Calculated properties

1. atomic F adsorbed on fluorinated β-Ga2O3(010), with 2.9 terminal F and 8.7 bridging F per nm², adsorbate density 0.73 nm^-2: rev-vdW-DF2//r2SCAN+rVV10 (remark: not checked against measurements; the surface is metastable, as it has a lower form; a bond of the surface opens) adsorption energy (negative if bound) -1.69 eV, adsorption energy (against half a free F2 molecule) -0.51 eV
2. hydroxylated α-Al₂O₃(0001) with 15.3 bridging OH/nm², reaction O-H* + Hf(OtBu)4 → O-Hf(OtBu)3* + tBuOH (first ligand exchange), A = 1.37 nm² per surface cell: rev-vdW-DF2//r2SCAN+rVV10 (remark: r2SCAN+rVV10 missed its lab check on barriers; crowded by its periodic images) activation barrier (from the adsorbed state) 0.34 eV, transition-state energy (relative to the separated reactants) -1.11 eV, reverse barrier (from the adsorbed products) 0.53 eV
3. a-SiO₂ surface with OH coverage of 4.1 nm⁻², etch step (*O)3Si(OH) + H2O(g) → (*O)2Si(OH)2 + *OH (H2O breaking the Si-O back bond, with a neighbouring group of the surface as the proton's relay), Si site, reactant r(Si-O) = 1.59, 1.62, 1.64, 1.65 Å, rupture of the 1.65 Å bond, A_cell = 1.45 nm²: rev-vdW-DF2//r2SCAN+rVV10 (remark: r2SCAN+rVV10 missed its lab check on barriers; a higher saddle may lie on the way; one patch of a glass that a learned potential made; one site of one small amorphous model; the surface is metastable, as it has a lower form) activation barrier (from the adsorbed state) 1.39 eV, transition-state energy (relative to the separated reactants) 0.73 eV, reverse barrier 1.48 eV
4. m-HfO₂, Sc_{Hf}, net spin moment: 1 μB for charge 0, 0 μB for charge -1: HSE (remark: the same atoms are lower as another defect; such values missed their lab check) effective phonon energy (charge 0, along the 0/-1 configuration coordinate) 28 meV, relaxation energy (charge -1, from the geometry of charge 0) 1.27 eV, Huang Rhys factor (charge -1, from the geometry of charge 0) 35, effective phonon energy (charge -1, along the 0/-1 configuration coordinate) 32 meV, emission width at 0 K (electron capture at charge 0) 0.55 eV
5. supported Cu_2 cluster on a single layer of WS₂, lowest-energy geometry found, no chemical reaction with the support: rev-vdW-DF2 (remark: the same calculation in r2SCAN+rVV10 missed its lab check) binding energy per atom against isolated adatoms (positive if bound) 0.56 eV, energy to detach one atom as an isolated adatom 1.13 eV, energy per atom relative to the bulk metal 1.91 eV, binding energy per atom against free atoms (positive if bound) 1.69 eV
6. AlMe2Cl adsorbed on fluorinated monoclinic ZrO2(001), with 7.5 bridging F per nm², coverage 0.93 per nm², intact: RPBE-D3//r2SCAN+rVV10 (remark: not checked against measurements; counts from the monomer, though the vapour can be largely dimers) adsorption energy (negative if bound) -1.54 eV
7. aqueous cleavage of the Si-C bond of SiF-CH2 at a corner of the cage Si4(CH2)6, whose other corners bear H (a cluster model of SiC) by HF, 3 extra explicit H2O, [etchant] = 1 M, associative pathway: ωB97M-V/SMD//B3LYP-D4 (remark: this method missed its lab check; a structure keeps a stray imaginary mode) electronic energy of the first transition state relative to the separated reactants (Si-F forms and 2 H transfers) 74.8 kJ/mol
8. gas-phase dissociative ionization e⁻ + SiCl(OMe) → Si(OMe) + Cl⁺ + 2 e⁻: ωB97M-V//ωB97X-D3(BJ) (remark: not checked against measurements) thermochemical threshold energy at 0 K 17.74 eV
9. gaseous PbBr2 in the saturated vapor over solid PbBr2, chain structure, space group Pnma, 4 formula units per primitive cell: r2SCAN-D4//rev-vdW-DF2 (remark: the same calculation in rev-vdW-DF2 missed its lab check on differences between like compounds; melting and decomposition are ignored; the crystal's vibrations may need more k-points) mole fraction (at the temperature where the vapor pressure is 1 Torr) 0.94
10. 4H-SiC, Fᵢ–O_{C} pair, 4H polytype, charge 0, spin 1/2, on the quasi-cubic site of C, about Cs symmetry, nucleus: F with 2 Si at 1.67 to 1.98 Å, part of the defect, 1.98 Å from the atom with the most spin: PBEsol on HSE06 geometries net spin on the atom (in its Voronoi cell) 0.020 electrons
11. tetragonal P42/nmc phase of ZrO₂ with Ca on 3.12% of the cation sublattice, 1.56% of O sites vacant for charge compensation and a further 3.12% vacant without compensation, fully relaxed, single Zr₃₁CaO₆₁ SQS: r2SCAN+rVV10 mean Bader charge of Ca 1.58 e, mean Bader charge of Zr 2.62 e, mean Bader charge of O -1.36 e
12. gas-phase dissociation Si(NHtBu) → Si + NHtBu: CCSD(T)//ωB97X-D3(BJ) (remark: not checked against measurements) bond dissociation energy at 0 K 4.18 eV
13. bare Mo(110), reaction MoOCl4 → MoOCl3* + Cl* at a full inhibitor layer of butanethiol (bound by BuSH → C4H9S* + ½ H2; 5.9 per nm²), less one molecule per cell,, 1.54 nm² cell, gas at 10 Pa: transition-state theory on r2SCAN+rVV10 (remark: not checked against measurements; an unconfirmed saddle; the inhibitors move aside, over an unknown barrier; the product can fall back, so it assumes a further step that takes 1 s; with estimated vibrations) log10 of the net rate per site in s⁻¹, ignoring competing reactions (250 °C) -0.8, log10 of the net rate per site in s⁻¹, ignoring competing reactions (400 °C) -0.6, log10 of the net rate per site in s⁻¹, ignoring competing reactions (550 °C) -0.5
14. Si–O cleavage reaction Si(OSiH₃)₂(CH₃)–OSiH₃ + HF + H₃PO₄ in water (cluster model of low-k OSG), 3 additional explicit water molecules, 1 M preassociated etchant, associative pathway: LC-ωPBE-D3(BJ)/SMD//B3LYP-D4 (remark: this method missed its lab check; in ωB97M-V/SMD it lies below a neighboring minimum, so is no barrier from that side) Gibbs energy of the second transition state relative to the separated reactants (2 H transfers, 25 °C) 61.3 kJ/mol
15. zinc-blende SiGe [F-43m], interstitial Si, an ordered alloy, net spin 0 μB at charge +2 and 1 μB at charge +1: DD-r2SCAN (remark: it has rearranged away from the named sites; one charge is never the lowest (negative U)) mass-weighted displacement ΔQ between the charge states (+2/+1) 7.49 amu^½ Å, largest displacement of an atom between the charge states (+2/+1) 0.69 Å
16. Mo atom at the [12̄10]-axis symmetric tilt grain boundary on the (202̄1) plane of hcp Ru, one Ru atom replaced by solute per 0.72 nm² of GB, 2.4 Å from the boundary plane: r²SCAN (remark: this method missed its lab check) segregation energy from a substitutional site in bulk Ru (negative if bound) -0.06 eV